Simulation summary

CdCu3O4 (Pm), (001) in-plane biaxial strain of +3.6% by GGA-PBEsol => unit-cell parameter a 5.365 Å, lattice constant b 3.425 Å, cell length c 5.269 Å, volumetric mass density 6.360 g/cc, mean NN distance 1.955 Å, minimum first-shell distance around O 1.885 Å
tetragonal PbTiO3 (P4mm) by HSE06 => theoretical energy band gap 2.90 eV